Q: What does DFT (r2SCAN) give for the $\mathrm{C_{O}}$-$\mathrm{V_{O}}$ associate in monoclinic Ga$_2$O$_3$ (on the O site with 4 Ga neighbours at a mean 2.01 Å and the O site with 3 Ga neighbours at a mean 1.87 Å, net spin 1 μB at charge -1 and 0 μB at charge -2, in a metastable form at charge -1) (remark: one charge is never the lowest (negative U); the carrier changes its orbital on the way; the host also self-traps holes; such barriers missed their lab check, and real ones can be far lower)?
A: The Marcus capture barrier (hole capture at charge -2) is 0.42 eV.

Task: estimate the DFT (r2SCAN) result for the $\mathrm{O_{i}}$-$\mathrm{O_{i}}$ associate in InGaZnO$_4$ [P2/m] (with its cations ordered, net spin 1 μB at charge +1 and 0 μB at charge 0) (remark: one charge is never the lowest (negative U); the pair isn't bound at some charges; one vibration describes it poorly; one charge would lose its carrier to a band; from an extrapolated curve; such barriers missed their lab check, and real ones can be far lower).
Answer: Marcus capture barrier (electron capture at charge +1) 0.21 eV, classical capture barrier from the configuration-coordinate curves (hole capture at charge 0) 0.25 eV and Marcus capture barrier (hole capture at charge 0) 0.25 eV

Task: estimate the DD-r2SCAN result for Be on Si's site in 3C-SiC [F-43m] (net spin 2 μB at charge 0 and 1 μB at charge -1) (remark: the spin is unsure; the carrier changes its orbital on the way; from an extrapolated curve; such barriers missed their lab check, and real ones can be far lower).
Answer: Marcus capture barrier (electron capture at charge 0) 1.27 eV, classical capture barrier from the configuration-coordinate curves (hole capture at charge -1) 0.05 eV and Marcus capture barrier (hole capture at charge -1) 0.01 eV

Task: estimate the hybrid DFT (HSE06) result for the $\mathrm{Ge_{Ga}}$-$\mathrm{Mn_{Ga}}$ associate in wurtzite GaN (net spin 3 μB at charge +2 and 4 μB at charge +1) (remark: the pair isn't bound at some charges; such barriers missed their lab check, and real ones can be far lower).
Answer: Marcus capture barrier (electron capture at charge +2) 1.69 eV, classical capture barrier from the configuration-coordinate curves (hole capture at charge +1) 0.01 eV and Marcus capture barrier (hole capture at charge +1) 0.02 eV

Q: What does DD-r2SCAN give for the $\mathrm{Al_{Si}}$-$\mathrm{Pt_{Si}}$ associate in c-Si (net spin 0 μB at charge +1 and 1 μB at charge 0) (remark: the carrier changes its orbital on the way; such barriers missed their lab check, and real ones can be far lower)?
A: The Marcus capture barrier (electron capture at charge +1) is 0.98 eV and the Marcus capture barrier (hole capture at charge 0) is 0.08 eV.

Q: What does DFT (r2SCAN) give for the $\mathrm{Al_{Hf}}$-$\mathrm{Al_{Hf}}$ associate in monoclinic HfO$_2$ [P2$_1$/c] (net spin 1 μB at charge -1 and 0 μB at charge -2, in a metastable form at charge -2) (remark: one charge is never the lowest (negative U); from an extrapolated curve; such barriers missed their lab check, and real ones can be far lower)?
A: The Marcus capture barrier (electron capture at charge -1) is 1.36 eV.

Q: What does DD-r2SCAN give for Au on Zr's site in monoclinic ZrO2 [P21/c] (net spin 1 μB at charge -4 and 0 μB at charge -5) (remark: it has rearranged away from the named sites; one charge is never the lowest (negative U); an unsure charge correction; the host also self-traps holes; such barriers missed their lab check, and real ones can be far lower)?
A: The Marcus capture barrier (hole capture at charge -5) is 1.81 eV.

Q: What does hybrid DFT (HSE06) give for a $\mathrm{N_{O}}$ center in ordered Hf$_{0.5}$Zr$_{0.5}$O$_2$ [Pc] (on the O site with 2 Hf + 2 Zr neighbours at a mean 2.19 Å, net spin 1 μB at charge 0 and 0 μB at charge -1, in a metastable form at charge 0) (remark: one charge is never the lowest (negative U); the host also self-traps holes; such barriers missed their lab check, and real ones can be far lower)?
A: The Marcus capture barrier (hole capture at charge -1) is 0.02 eV.

Q: What does hybrid DFT (HSE06) give for the $\mathrm{P_{Si}}$-$\mathrm{V_{Si}}$ associate in α-quartz SiO$_2$ [P3$_2$21] (net spin 1 μB at charge 0 and 0 μB at charge -1, in a metastable form at charge -1) (remark: other motions may carry the capture; one vibration describes it poorly; such barriers missed their lab check, and real ones can be far lower)?
A: The Marcus capture barrier (electron capture at charge 0) is 0.18 eV.

Q: What does DD-r2SCAN give for a $\mathrm{Tc_{In}}$ center in bixbyite In$_2$O$_3$ [Ia$\bar{3}$] (on the In site with 6 O neighbours at a mean 2.18 Å, net spin 2 μB at charge +2 and 3 μB at charge +1, in a metastable form at charge +2) (remark: the host also self-traps holes; such barriers missed their lab check, and real ones can be far lower)?
A: The Marcus capture barrier (hole capture at charge +1) is 0.01 eV.

Task: estimate the hybrid DFT (HSE06) result for the $\mathrm{F_{O}}$-$\mathrm{H_{i}}$ associate in alpha-Al$_2$O$_3$ [R$\bar{3}$c] (net spin 0 μB at charge +2 and 1 μB at charge +1, in a metastable form at charge +2) (remark: one charge is never the lowest (negative U); the pair isn't bound at some charges; other motions may carry the capture; one vibration describes it poorly; from an extrapolated curve; such barriers missed their lab check, and real ones can be far lower).
Answer: Marcus capture barrier (hole capture at charge +1) 0.09 eV

Q: What does hybrid DFT (HSE06) give for a $\mathrm{W_{C}}$ center in C [Fd$\bar{3}$m] (net spin 1 μB at charge -1 and 0 μB at charge -2, in a metastable form at charge -1) (remark: such barriers missed their lab check, and real ones can be far lower)?
A: The Marcus capture barrier (electron capture at charge -1) is 1.95 eV.